First-principles data

We ran HSE06 on K2CaCuCl5 in Cmc21 and found that its computed band gap is 4.14 eV.
We ran HSE06 on RhAuSr₂O₆ in C2/m, monoclinic and found that its computed band gap is 1.66 eV.
When NpCd₂PbO₆ in R3, rhombohedral is calculated with r2SCAN+U, the computed band gap is 2.11 eV.
When NaIO₂F₂ in Cmcm, orthorhombic is calculated with GW (G₀W₀@r2SCAN), the computed band gap is 7.63 eV.
When K₂BP₂O₈ in I4̄2d, tetragonal is calculated with HSE06, the computed band gap is 0.00 eV.
When BiAuBr6 in P-1 is calculated with HSE06, the computed band gap is 2.11 eV.
We ran HSE06 on CuNpCsPo₃ in Cmcm, orthorhombic and found that its computed band gap is 0.00 eV.
We ran HSE06 on BeZn₃S₄ in I4̄2m, tetragonal and found that its computed band gap is 4.00 eV.
When Os₂ScK₃O₉ in P3̄m1, trigonal is calculated with HSE06, the computed band gap is 0.00 eV.
When NpInNa₂Cl₈ in P1̄, triclinic is calculated with HSE06, the computed band gap is 2.43 eV.
We ran r2SCAN on Sn₄PtPd₅ in Immm, orthorhombic and found that its computed band gap is 0.00 eV.
When WMgSr₂O₆ in C2/m, monoclinic is calculated with HSE06, the computed band gap is 4.48 eV. In the lab, WMgSr2O6 (I4/m) shows an optical gap of 3.6 eV (onset of absorption, approximate).